| formula | case | theory | remark | ratio of proton to deuteron diffusivity at 100 °C | ratio of proton to deuteron diffusivity at 200 °C | ratio of proton to deuteron diffusivity at 300 °C | ratio of proton to deuteron diffusivity at 400 °C |
|---|---|---|---|---|---|---|---|
| interstitial H in amorphous In-Ga oxide (In:Ga = 2:1) | 180-atom sample no. 6 | r²SCAN + transition-state theory | a learned potential made the glass; not checked against measurements | 3.5 | 2.5 | 2.1 | 1.8 |
| interstitial hydrogen in amorphous indium gallium zinc oxide (In:Ga:Zn = 3:1:1) | 168-atom sample no. 7 | r²SCAN + transition-state theory | a learned potential made the glass; not checked against measurements | 2.9 | 2.3 | 2.0 | 1.8 |
| interstitial hydrogen in amorphous indium gallium zinc oxide (In:Ga:Zn = 2:3:1) | 174-atom sample no. 7 | r²SCAN + transition-state theory | a learned potential made the glass; not checked against measurements | 1.8 | 1.6 | 1.5 | 1.4 |
| interstitial hydrogen in amorphous indium gallium zinc oxide (In:Ga:Zn = 10:1:1) | 177-atom sample no. 5 | r²SCAN + transition-state theory | a learned potential made the glass; not checked against measurements | 1.1 | 1.2 | 1.2 | 1.3 |
| interstitial H in amorphous Ga-Zn oxide (Ga:Zn = 1:1) | 162-atom sample no. 4 | r²SCAN + transition-state theory | a learned potential made the glass; not checked against measurements | 3.2 | 2.4 | 2.0 | 1.9 |
| interstitial H in amorphous Ga2O3 | 180-atom sample no. 8 | r²SCAN + transition-state theory | a learned potential made the glass; not checked against measurements | 2.4 | 1.9 | 1.7 | 1.6 |
| a-Ga-Zn-O (Ga:Zn = 1:5) containing an H_i defect | 150-atom sample no. 2 | r²SCAN + transition-state theory | a learned potential made the glass; not checked against measurements | 2.3 | 1.9 | 1.8 | 1.7 |
| interstitial H in amorphous In-Zn oxide (In:Zn = 1:3) | 153-atom sample no. 6 | r²SCAN + transition-state theory | a learned potential made the glass; not checked against measurements | 1.6 | 1.5 | 1.4 | 1.4 |
| interstitial hydrogen in amorphous indium gallium zinc oxide (In:Ga:Zn = 4:1:1) | 174-atom sample no. 5 | r²SCAN + transition-state theory | a learned potential made the glass; not checked against measurements | 2.9 | 2.0 | 1.7 | 1.6 |